[DD-r²SCAN] InGaZnO4 (indium gallium zinc oxide) (P2/m), pair made of Hf incorporated on the In sublattice and a vacant Ga site, ordered cation sublattice, most stable configuration taken separately for each charge state (remark: not checked against measurements): relaxation volume in charge state -1 with the Fermi level at the valence band maximum = 2.4 Å^3, defect relaxation volume in charge state -1 at E_F = E_CBM = -1.2 Å^3
[r²SCAN+rVV10] α-cristobalite SiO2(101) with 4.9 single silanols per nm², gain peak (mostly the antisymmetric C-H stretch of CH3 bonded to N; the lower in wavenumber of 2 such) in the infrared difference spectrum (after less before, reacting groups only, field normal to the surface, 20 cm-1 line width) of the step O-H* + SiMe2(NMe2)2 → O-SiMe(NMe2)2* + CH4, 1.6 nm² cell (remark: such values missed their lab check in r2SCAN+rVV10; the product may have lower forms): harmonic normal-mode frequency = 3037 1/cm